Crystal  Symmetry  Case  experimental value  Functional  Remark  Result
C₂₈H₂₄N₂O₄Te₄  #2  -  -  r2SCAN+rVV10  -  average electron effective mass 0.82 mₑ
Na₃ScF₆  #225  -  Na3ScF6 (β, P21/c): refractive index = 1.368 (at 589 nm, in the basal plane)  DD-PBE0  -  strong-absorption edge at α = 10 × 10⁴ cm⁻¹ 12.07 eV; 589 nm reflectivity 1.628 %; index of refraction at 589 nm 1.292; 589 nm extinction coefficient 0.000; index of refraction at 193 nm 1.328; 193 nm extinction coefficient 0.000
Fe₇Ni₃  #12  +2% uniaxial strain parallel to [001]  -  MACE-MPA-0 (machine-learned potential)  -  mean atomic volume 11.6 Å³/atom
Pd₃Al  #225  -  -  SCAN+rVV10  -  theoretical band gap 0.00 eV
PdNi₃GeSi₃  #146  +2% uniaxial strain parallel to [112̄0]  -  r²SCAN  -  unit-cell edge length c 8.153 Å; volumetric mass density 7.356 g/cc; average nearest-neighbor distance ⟨d_NN⟩ 2.383 Å; shortest Pd nearest-neighbour distance 2.461 Å; maximum first-shell bond length around palladium 2.923 Å; average transverse strain -0.785 %
CsLuCl₂Br₂  #160  at a pressure of 1.5 GPa  -  r²SCAN  -  length of lattice vector a 5.006 Å; unit-cell edge length c 26.49 Å; volumetric mass density 4.666 g/cc; average nearest-neighbor distance ⟨d_NN⟩ 2.839 Å; shortest Lu nearest-neighbour distance 2.554 Å; maximum first-shell bond length around lutetium 2.944 Å
BaCu₂TiS₄  #23  at a pressure of 4.5 GPa  -  LDA  -  hole conductivity effective mass (directional harmonic mean) 0.309 mₑ
Fe₃As  #194  -  -  LDA  -  density of states within about 0.2 eV of the Fermi energy 0.976 states/eV per atom; electron spin polarization in an energy window around E_F -16.30 %; largest atomic spin magnetic moment 2.277 μB
Zr₃Co₃Zn₂Hg  #38  Amm2 chemical order, 50% hetero-pairs  -  MACE-MPA-0 (machine-learned potential)  -  formation energy -0.27 eV atom⁻¹
GaAl6Sb4As3  R3m  -  -  HSE06  -  theoretical band gap 0.96 eV
Zr₂Ir₃CuSi₄  #115  -  -  HSEsol  -  density of states within about 0.2 eV of the Fermi energy 0.317 states/eV per atom
WTaMoRu₅  #8  -  -  r²SCAN  -  density of states within about 0.2 eV of the Fermi energy 0.837 states/eV per atom
Au₃VTe₄  #111  -  -  rSCAN  -  density of states within about 0.2 eV of the Fermi energy 0.229 states/eV per atom
C₃₄H₂₂S₄  #12  at a pressure of 1.5 GPa  -  rVV10  doubtful  average electron effective mass 1.56 mₑ
CuZnGaO₃  #156  constrained to the CuZnAlO₃ lattice  -  optB88-vdW  -  density of states within about 0.2 eV of the Fermi energy 0.668 states/eV per atom
Mg₂NiPdO₆  #146  -  -  HSE06  -  formation energy -1.46 eV atom⁻¹
C₆H₁₄N₈NiO₂  #14  at a pressure of 8 GPa  -  rev-vdW-DF2  -  theoretical minimum direct band gap 1.100 eV
Fe₅Ni₆Ge  #12  -  -  MACE-MPA-0 (machine-learned potential)  without LO-TO splitting  maximum zone-center phonon frequency (no LO-TO splitting) 253 1/cm
ZrPt2Cu  I4/mmm  -  -  HSE06  doubtful: it includes the strain energy of another functional's geometry  formation energy -0.98 eV atom⁻¹
Y₃MnAl₃Pb₂  #189  -  -  PBEsol  -  theoretical band gap 0.00 eV
La₂AsN  #123  +2.4% uniaxial strain parallel to [110]  -  r²SCAN  -  strain-induced change in total energy 6.652 meV/atom; axial stress under uniaxial loading (tensile positive) 3.506 GPa
C16H22S8  P-1  -  -  r2SCAN+D3(BJ)  -  isotropic shear modulus μ (Hill approximation) 4.00 GPa; Hill Young's modulus E_H 10.54 GPa; Poisson's ratio ν_H in the Hill approximation 0.317
ordered Hf₀.₅Ti₀.₅O₂  #113  (001) plane strained biaxially by +1.6%  unstrained Hf0.5Ti0.5O2 (Pbcn): density = 7.21 g/cm³  PBEsol  -  length of lattice vector a 4.779 Å; unit-cell edge length c 6.093 Å; volumetric mass density 6.931 g/cc; average nearest-neighbor distance ⟨d_NN⟩ 1.969 Å; shortest Ti nearest-neighbour distance 1.932 Å; maximum first-shell bond length around titanium 2.046 Å
KCaPO₄  #14  -  -  HSE06  -  theoretical band gap 6.01 eV